Computed values

With r²SCAN ΔSCF, we obtain for a complex of P replacing Ge and Hf replacing Ge (PGe–HfGe) in hexagonal GeO2 (charge +1, atom: Hf with 4 O at 1.92 to 2.01 Å, part of the defect) (remark: such values missed their lab check, which had only other elements; the frozen core may make Hf's shifts 10 to 20% too large) a Hf 4f core-level binding energy shift relative to substitutional Hf on the Ge site in charge state 0 of 1.00 eV, an initial-state contribution to the Hf 4f core-level shift relative to substitutional Hf on the Ge site in charge state 0 of 0.97 eV and a final-state contribution to the Hf 4f core-level shift relative to Hf on the Ge site in charge state 0 of 0.03 eV.

With binary-encounter-Bethe (BEB) theory on G0W0 levels//ωB97X-D3(BJ), we obtain for gaseous SiCl3 (name: silicon trichloride) (remark: not checked against measurements) a Maxwellian-averaged ionization rate coefficient at an electron temperature of 2 eV of 2.6e-16 m³/s, a Maxwellian-averaged ionization rate coefficient at an electron temperature of 3 eV of 2.4e-15 m³/s, a Maxwellian-averaged ionization rate coefficient at an electron temperature of 5 eV of 1.7e-14 m³/s and a Maxwellian-averaged ionization rate coefficient at an electron temperature of 10 eV of 9.2e-14 m³/s.

With PBEsol on r²SCAN geometries, we obtain for P interstitial in a-NbN (starting positions at the largest voids, after relaxation, mean over sites) (remark: the same calculation in r2SCAN missed its lab check; a learned potential made the glass; the glass settled further at some sites; single hops understate the barrier to diffusion) a single-hop diffusion barrier, easiest hop of 1.13 eV and an E_sol at the TS of the minimum-barrier hop (vs. bulk P) of 1.71 eV.

With HSE06 ΔSCF on r²SCAN+rVV10 geometries, we obtain for an O atom (in O3; bonded to 2 O) of reacted O3 (turned into ClO3 (with Cl from the slab, on Si)) on α-cristobalite SiO2(101) with 4.9 Cl per nm² (coverage 0.61 per nm²) (remark: not checked against measurements; other products may be lower; less sure, as electrons probably drifted into a level that the hole pulls down) an O 1s CLS vs. O bonded to 2 O in gas-phase O3 of -5.64 eV.

With r2SCAN, we obtain for orthorhombic Pmc2₁ MgZnO2 with H at 1.3×10²¹ cm⁻³ on 3.12% of O sites (ordered alloy, periodic array of neutral dopants, site beside 2 Mg and 2 Zn, at the undoped r2SCAN lattice, site symmetry m) (remark: not checked against measurements; another form is close in energy, and other methods may prefer it) an average bond length around H of 2.094 Å, a minimum nearest-neighbour distance of H of 1.933 Å, a maximum H–ligand bond length of 2.293 Å, an off-centre displacement of hydrogen of 0.16 Å, a mean NN distance dNN of the replaced atom (undoped host) of 1.977 Å and a mean normal strain (εxx + εyy + εzz)/3 on freeing the cell of 0.236 %.

With HSE06, we obtain for a complex of a Li interstitial defect and Fe replacing Ga (Li(i)–Fe(Ga)) in hexagonal GaN (charge 0, spin 2, about Cs symmetry, nucleus: Fe with 4 N at 1.97 to 2.15 Å and 1 Li at 2.33 Å, part of the defect and with the most spin) (remark: transition-metal guests' couplings missed their lab check; the orbital term is left out, and may be large) an A_iso(⁵⁷Fe) of -11.6 MHz and a ⁵⁷Fe dipolar hyperfine parameter A_dip (A∥ = A_iso + 2A_dip) of 5.78 MHz.

Calculations on gaseous MnO(OH) (name: hydroxooxomanganese) with binary-encounter-Bethe (BEB) theory on G0W0 levels//ωB97X-D3(BJ) (remark: not checked against measurements; spin-contaminated) yield a total electron-impact ionization cross section at the peak of 7.47 Å² and an electron energy at the ionization cross section maximum of 98 eV.

Calculations on a free-standing 2.98 nm thick (100) film of ZrN (Fm-3m) (13 atomic layers, 300 K, current along [011], by projection on atomic spheres) with r2SCAN yield a fraction of the ballistic conductance carried by layer 1 from the top (Zr/N) of 7.2 %, a fraction of the ballistic conductance carried by layer 2 from the top (Zr/N) of 8.5 %, a fraction of the ballistic conductance carried by layer 3 from the top (Zr/N) of 7.4 %, a fraction of the ballistic conductance carried by layer 4 from the top (Zr/N) of 7.7 %, a fraction of the ballistic conductance carried by layer 5 from the top (Zr/N) of 7.7 % and a fraction of the ballistic conductance carried by layer 6 from the top (Zr/N) of 7.6 %.

With r²SCAN+rVV10 with PBEsol's Born charges and ε∞, we obtain for perovskite BaTiO3 with 2 Sr for Ba and 2 Hf for Ti in 8 formula units (one quasi-random cell, stress-free, space group Cm, pseudocubic axes a ≤ b ≤ c, single domain at 0 K and fixed strain) (remark: this method missed its lab check; the cell is polar, so this may be a frozen ferroelectric's response) an effective dielectric constant along the b axis over a ±1 MV/cm field range of 55.1, a polarization change ΔP along b under a field of 1 MV/cm applied in the stiffer sense of 4.00 μC/cm², a dielectric energy density at 1 MV/cm applied in the less easily polarised sense of the b axis of 1.93 J/cm³, an electric-field-induced polarisation under 1 MV/cm in the more polarisable sense of the b axis of 5.58 μC/cm² and an energy storage density at 1 MV/cm along b, in the softer direction of 3.08 J/cm³.

With HSE06, we obtain for Pt replacing Ba (PtBa) in tetragonal TiBaO3 (remark: the perfect host is probably unstable at 0 K) an emission bandwidth at 300 K for electron capture by a center of charge +1 of 0.70 eV.

Calculations on the reaction CO* → C* + O* on Co/Si-terminated CoSi(100) precovered with 3.4 CO per nm² (1.17 nm² cell) with rev-vdW-DF2 (remark: not checked against measurements; the surface itself rearranges) yield a reaction energy for separately adsorbed reactants and products of 1.41 eV.

With TASK on r²SCAN geometries, we obtain for c-Ge (Fd-3m) at a substitutional Se doping level of 6.8×10²⁰ cm⁻³ (atomic fraction 1.56%) (periodic neutral impurities, r2SCAN lattice of the undoped host, spin-orbit coupling neglected, conduction band minimum taken at the L point) (remark: not checked against measurements; its carriers are neither clearly free nor bound) a VBM shift upon doping, with host-core alignment of -0.112 eV, a band-unfolding weight of the VBM state of 96 %, a fraction of the valence band edge state on selenium of 2.0 %, an energy shift of the bottom of the conduction band on doping, with the cores of the host atoms lined up of -0.133 eV, a fraction of spectral weight preserved at the conduction band edge of 93 % and a Se character of the CBM of 1.9 %.

Calculations on (Bi, Sc) co-substituted perovskite BaTiO3 (4 Bi on Ba sites and 4 Sc on Ti sites per 8 formula units) (single special quasirandom structure, zero stress, SG Cc, pseudocubic a ≤ b ≤ c, monodomain, 0 K, clamped) with r²SCAN+rVV10 with PBEsol's Born charges and ε∞ (remark: this method missed its lab check; the cell is polar, so this may be a frozen ferroelectric's response) yield an effective dielectric constant along the b axis over a ±1 MV/cm field range of 48.0, a polarization change ΔP along b under a field of 1 MV/cm applied in the stiffer sense of 3.99 μC/cm², a dielectric energy density at 1 MV/cm applied in the less easily polarised sense of the b axis of 1.97 J/cm³, an electric-field-induced polarisation under 1 MV/cm in the more polarisable sense of the b axis of 4.32 μC/cm² and an energy storage density at 1 MV/cm along b, in the softer direction of 2.20 J/cm³.

Calculations on Au migration by the vacancy mechanism in IrO2 (P42/mnm) (on Ir's site, paired with a vacancy of Ir) with r2SCAN (remark: a structure wasn't relaxed in its final electronic state) yield a net Bader charge of the Au atom in the transition state of 1.36 e, a transition-state gold magnetic moment of 0.12 Bohr magnetons, a relaxation volume at the saddle point of 4.5 Å3 and a shortest Au-O interatomic distance at the saddle point of 1.97 Å.

With r²SCAN molecular dynamics, we obtain for one impact of a neutral 25 eV Ar atom on bare amorphous Al2O3 (incident along the normal, aimed at a point 0.1 Å from the highest atom, which is O, on a line that passes 0.10 Å from O at the top and 1.49 Å from Al 0.5 Å below the top, slab at 0 K) (remark: not checked against measurements; one trajectory, not a mean; a learned potential made the glass) a number of original slab bonds still broken between the remaining atoms after relaxation of 4 and a number of bonds formed anew between the slab's remaining atoms, relaxed structure of 9.

Calculations on an O atom (bonded to 1 In and 3 Ga; 3.19 Å from the defect) at an O vacancy (charge 0; the missing O was bonded to 3 Ga; nearest metals Ga at 1.5 Å, Ga at 2.0 Å, Ga at 2.1 Å, In at 3.5 Å and Ga at 3.7 Å) in amorphous indium-gallium oxide (1:5 In:Ga) with r2SCAN (remark: not checked against measurements; a learned potential made the glass; with the core hole its sign may differ) yield an initial-state chemical shift of the O 1s binding energy from its mean in the defect-free film of 0.47 eV and a defect-induced initial-state shift in the O 1s binding energy of the same atom of -0.06 eV.

With r2SCAN, we obtain for interstitial O in hexagonal La2O3 (P-3m1) (net spin 1 μB at charge +1 and 0 μB at charge 0) (remark: one charge is never the lowest (negative U); one charge would lose its carrier to a band) a mass-weighted atomic displacement between the relaxed +1 and 0 charge states of 2.83 amu^½ Å and a maximum ionic displacement between the +1 and 0 charge states of 0.16 Å.

Calculations on the recoil ejection of HfF from the surface of rearranged form of amorphous HfO2 with F, then modified (O replaced by 2 F: 3.3 per nm²) (HfF kicked as a whole normal to and out of the surface, 1 Hf-O and 5 Hf-F bonds to the surface, Hf lying 2.21 Å below the top atom, 1.19 nm² lateral cell, 0 K) with r²SCAN molecular dynamics (remark: not checked against measurements; a learned potential made the glass) yield an estimated final outward KE of escaped HfF5 following a recoil of 18.83 eV of 3.21 eV and an estimated final outward KE of escaped HfF5 following a recoil of 30.73 eV of 12.55 eV.

With DD-PBE0 on HSE06 geometries, we obtain for Mn replacing Si (MnSi) in 3C-SiC (F-43m, cubic) (3C polytype, charge 0, spin 3/2, about Cs symmetry, nucleus: Si with 4 C at 1.87 to 1.89 Å, 3.12 Å from the atom with the most spin, mean of 2 alike) a Voronoi spin population of the atom of 0.021 electrons.

Calculations on the reaction Si-H + NH3 → Si-NH2 + H2 of one molecule with one Si-H bond in silicon-rich hydrogenated amorphous silicon nitride (SiN:H) with 13% H (modelled as Si52N56H16) (at one 1.48 Å bond picked as typical, with the attacked Si bonded to H at 1.48, N at 1.75, N at 1.77 and Si at 2.41 Å, and the leaving H to 1 Si, in the product) with r²SCAN+rVV10 (remark: the glass is a bond-switching model; other bonds change too) yield a net charge on the attacked Si by Bader partitioning of 2.10 e and a QTAIM charge of the molecule's N atom of -1.67 e.

Calculations on atomic Ir adsorbed on Ir(111) precovered with 23.3 B per nm² (1.03 nm² cell) with rev-vdW-DF2 (remark: the search may have missed a lower arrangement of the layer) yield an adsorbate net charge from Bader charge analysis of -0.13 e, a work function change upon adsorption, ΔΦ of -0.10 eV and a highest harmonic wavenumber of the adsorbate of 163 1/cm.

With LAK on r²SCAN+rVV10 geometries, we obtain for Nb-doped 2H-MoTe2 (P63/mmc) with 2% of Mo sites substituted (2.6×10²⁰ cm⁻³) (bulk layered compound, periodic impurities in the neutral charge state, lattice vectors from r2SCAN+rVV10 before doping, SOC off) (remark: the same calculation in HSE06 missed its lab check) a calculated shift in band-gap energy when the undoped host is given as many holes, balanced by a uniform negative background charge of 0.000 eV.

With HSE06, we obtain for polar orthorhombic (Pca21) HfO2 with Se on 6.25% of the anion sites (stress-free, Hf32O60Se4 cell, single domain, axis 1 the long one and 3 along the polarization as counted from fluorite) (remark: not checked against measurements) an elastic modulus C11 of 333 GPa, an elastic modulus C22 of 316 GPa, an elastic modulus C33 of 325 GPa, an elastic modulus C23 of 126 GPa, an elastic modulus C13 of 101 GPa and an elastic modulus C12 of 169 GPa.

With ωB97M-V//ωB97X-D3(BJ), we obtain for gaseous MnEt(CO)5 (name: pentacarbonyl(ethyl)manganese) a weight of Mn-centered 3d orbitals in the vertical-ionization hole orbital of 75 %, a weight of O-centered 2p orbitals in the vertical-ionization hole orbital of 13 %, a weight of C-centered 2p orbitals in the vertical-ionization hole orbital of 10 % and a root-mean-square radius of the orbital emptied on vertical ionisation of 1.5 Å.